According to DFT (PBEsol), the BaGeOsO6(11-20) surface (P312) (slab thickness = 5.2 Å) has an E_surf of 0.4 J/m².
At the HISS+SOC level, a two-dimensional crystal of silver hafnium chloride Ag2HfCl6 (P-31m) (4-layer-thick film) (remark: doubtful: the cell may not be fully relaxed) shows an E_vac − E_CBM of 3.8 eV.
According to DFT (r2SCAN), the intermetallic MnNi3Ga2(11-20) surface (P-3m1) (slab thickness = 8.1 Å) has an E_surf of 1.5 J/m².
According to optB88-vdW, the (10-10) surface of tantalum tungsten germanide TaWGe (P-62m) (slab thickness = 12.2 Å) has a work function of 4.7 eV.
At the DFT (r2SCAN) level, the (1 0 1) surface of rubidium cobalt selenide RbCo2Se2 (I4/mmm) (slab thickness = 7.4 Å) (remark: doubtful: it includes the strain energy of another functional's geometry) shows an E_surf of 0.6 J/m².
At the hybrid DFT (HSE06) level, PtNiSi (P4/nmm) (remark: doubtful: it includes the strain energy of another functional's geometry) shows a heat of formation of -0.8 eV atom⁻¹.
At the DFT (r2SCAN) level, intermetallic CoCu2Al2 (R3m) shows an a-axis length of 2.684 Å and a c of 30.88 Å.
According to DFT (PBEsol), a neutral Nb-on-Ta antisite in TaNb2W3C3 (P3m1) (36-atom cell) has a density of states within about 0.4 eV of the Fermi energy of 0.361 states/eV per atom.
According to DFT (PBEsol), intermetallic BaGa5 (P6/mmm) has a heat of formation of -0.3 eV atom⁻¹.
According to GAM, the barium nickel zinc germanide BaNiZnGe2 (F222) has an average volume per atom of 21 Å³ per atom.
At the DFT (LDA) level, the (10-10) surface of scandium nickel gallium germanide Sc3NiGa3Ge2 (P-62m) (slab thickness = 5.7 Å) (remark: doubtful: it includes the strain energy of another functional's geometry) shows an E_surf of 1.4 J/m².
At the MACE-MPA-0 (machine-learned potential) level, intermetallic MnFe11Ir4 (Pm-3m) shows an incompressibility of 171 GPa.
According to r2SCAN+SOC, the neutral v_{Ru} defect (next to 3 In and 6 La) in intermetallic LaRuIn (P31m) (27-atom supercell) has a density of states within about 0.4 eV of the Fermi energy of 0.754 states/eV per atom.
At the DFT (LDA) level, the bismuth aluminum oxide BiAlO3 (Pcca) (remark: doubtful: it includes the strain energy of another functional's geometry) shows a heat of formation of -2.5 eV atom⁻¹.
According to DFT (r2SCAN), a neutral Cu-on-S antisite in Cu3VS2Te2 (Cmm2) (32-atom cell) has a calculated HOMO-LUMO energy gap ΔEHL of 0.116 eV.
At the hybrid DFT (HSE06) level, the (0 1 0) surface of molybdenum ruthenium telluride Mo2RuTe4 (P-1) (slab thickness = 13.9 Å) shows a calculated lowest direct band-gap energy E_dir of 0.733 eV.
At the DFT (PBEsol) level, intermetallic Zr3FeCu (C2/m) shows a calculated band gap Eg of 0.0 eV.
At the PBEsol+DMFT level, the (10-11) surface of MnNiSe3 (R-3) (10.1 Å film) shows a largest persistent d-electron local moment in the paramagnet of 3.048 Bohr magnetons and a largest instantaneous d-shell magnetic moment of 3.341 Bohr magnetons.
According to hybrid DFT (HSE06), the CaAgAsO4(1 0 0) surface (I-4) (slab thickness = 11.1 Å) has a calculated band gap Eg of 3.4 eV.
At the DFT (LDA) level, the neutral Ti_{Ta} defect (site 1 of 2) in tantalum titanium carbide Ta2TiC3 (P-3m1) (pure-element reservoirs, 48-atom supercell) (remark: doubtful: it includes the strain energy of another functional's geometry) shows an E_f of -0.8 eV.
At the hybrid DFT (HSE06) level, the (1 0 0) surface of magnesium copper zinc selenide MgCuZn2Se4 (I-42m) (slab thickness = 14.0 Å) shows a calculated band gap Eg of 0.0 eV.
At the DFT (LDA) level, the intermetallic Ir3Ni(1 1 0) surface (Pmmm) (slab thickness = 6.5 Å) shows a work function of 5.3 eV.
According to DFT (r2SCAN), the (1 0 0) surface of magnesium zinc selenide Mg2Zn3Se5 (I-4m2) (slab thickness = 8.1 Å) has an E_vac − E_CBM of 3.5 eV.
According to HISS, the neutral v_{Te} defect (site 1 of 6) in Bi2Sb4Se3Te6 (P3m1) (45-atom supercell) has a calculated largest energy gap near the Fermi level of 0.305 eV and a calculated HOMO-LUMO energy gap ΔEHL of 0.305 eV.